{"formula": "polar orthorhombic ZrO₂ (space group Pca2₁)", "case": "(101) film at -1% biaxial strain", "xc": "HSE06 on r²SCAN+rVV10 geometries", "remark": "not checked against measurements", "calculated energy band gap [eV]": 5.52}